Simulation summary

Task: estimate the r2SCAN result for charge-compensated Tm-doped tetragonal HfO2 (P42/nmc) with Tm on 12.5% of cation sites and vacancies on 3.12% of O sites (0 GPa, Hf28Tm4O62 quasirandom supercell, single configuration) (remark: the same calculation in r2SCAN+rVV10 missed its lab check; the tetragonal cell is distorted, and is tetragonal only on average; the cell is held, and may deform if free; nearer to cubic than to tetragonal).
Answer: mean static permittivity (at fixed strain) 26.3, lowest principal static permittivity (at fixed strain) 24.4, middle principal static permittivity (at fixed strain) 25.6 and highest principal static permittivity (at fixed strain) 28.9

Task: estimate the RPBE result for the Al vacancy on Al/Y-terminated D019 Al3Y(0001) (ideal cut) (remark: the same calculation in r2SCAN missed its lab check on pure metals' adatoms; this ideal face wouldn't be stable in equilibrium).
Answer: migration barrier 0.76 eV and activation energy of diffusion, formation plus migration (stoichiometric crystal at 300 °C) 1.18 eV

Q: What does r2SCAN on r2SCAN+rVV10 geometries give for the adsorbed product of the step MoO2Cl* → MoO2* + Cl* (earlier: MoO2Cl2 dissociates at its bond to Cl) on pristine platinum (111) substrate (coverage = 0.94/nm2) (remark: the program warned about the relaxation's electronic state; the product may have lower forms)?
A: The work function with the adsorbate is 6.08 eV.

Task: estimate the ωB97M-V//ωB97X-D3(BJ) result for the formation of the PH3⁺/Pt(CO)2⁻ ion pair in electron collisions with free Pt(CO)2(PH3) molecules (remark: not checked against measurements).
Answer: thermochemical threshold energy at 0 K 9.91 eV

Task: estimate the PBE0-D3(BJ)//ωB97X-D3(BJ) result for the ligand-exchange pathway from TiBr4 + AlH(CH3)2 to TiHBr3 + Al(CH3)2Br in the gas phase (remark: not checked against measurements).
Answer: reaction enthalpy at 298 K 5.9 kJ/mol

Q: What does r2SCAN+rVV10 on rev-vdW-DF2 geometries give for an ordered monolayer of the silanetriol C2H8O3Si (O-H* + R-Si(OH)3 → O-Si(OH)2R* + H2O, R = ethyl) on α-quartz SiO2(0001) with 9.7 geminal silanols per nm² (3.25 molecules per nm², 2 per cell) (remark: this kind of calculation missed its lab check; such changes were mostly too negative; the silanes aren't cross-linked)?
A: The change in work function on coating (the step in the vacuum level, with no band bending) is -0.91 eV.

Q: What does ωB97M-V without VV10//ωB97X-D3(BJ) give for gaseous LaF (name: lanthanum monofluoride) (remark: not checked against measurements; spin-contaminated)?
A: The mean static electronic polarizability is 24.7 Å³.

Q: What does ωB97X-D3(BJ) give for the product-side complex on the gas-phase ligand-exchange pathway from Si(OCH3)4 + Al(CH3)3 to Si(CH3)(OCH3)3 + Al(CH3O)(CH3)2 (spin multiplicity 1)?
A: The Al-O distance (bond that the reaction forms) is 1.75 Å and the Al-O Mayer bond order (bond that the reaction forms) is 0.89.

Task: estimate the ωB97X-D3(BJ) result for the abstraction reaction Nb(CH3O)5 + H → Nb(CH3O)4(HCHO) + H2 in the gas phase.
Answer: reaction entropy at 298 K and 1 bar 25.6 J/(mol K) and zero-point contribution to the reaction enthalpy -12.4 kJ/mol

Q: What does r2SCAN ΔSCF give for a Ga atom (neighbours O at 1.83, 1.85 and 1.90 Å; H at 1.60 Å; nearest metal Zn at 3.13 Å; 1.6 Å from the defect) at an O vacancy holding one H (charge +1; as H on metal; the missing O was bonded to 2 In, 1 Ga and 1 Zn; nearest metals Ga at 1.8 Å, Zn at 2.0 Å, In at 2.5 Å, In at 3.1 Å and In at 3.7 Å) in low-density non-crystalline InGaZnO4 (mass density 5.24 g/cm³) (remark: not checked against measurements; a learned potential made the glass; without the cell's charged background, about 0.2 eV higher per unit of positive charge)?
A: The core-level Ga 2p binding-energy shift (relative to its element's mean in the defect-free film) is -0.18 eV.

Task: estimate the r2SCAN result for a Zn atom (bonded to 4 O; 3.38 Å from the defect) at an O vacancy holding one H (charge +1; as H on metal; the missing O was bonded to 1 In and 2 Ga; nearest metals Ga at 1.9 Å, Ga at 1.9 Å, In at 2.7 Å, Zn at 3.4 Å and In at 3.5 Å) in amorphous In-Ga-Zn-O (In:Ga:Zn = 1:3:2) (remark: such values missed their lab check; a learned potential made the glass).
Answer: quadrupole coupling C_Q of ⁶⁷Zn 17.6 MHz and field-gradient asymmetry η 0.51

Task: estimate the HSE06 result for W on Al's site in zinc-blende AlP (F-43m) (remark: spin-orbit coupling matters here, and is left out; less sure for a partly filled d or f shell).
Answer: transition level above valence band (+1/0) 1.64 eV and transition level below conduction band (+1/0) 0.64 eV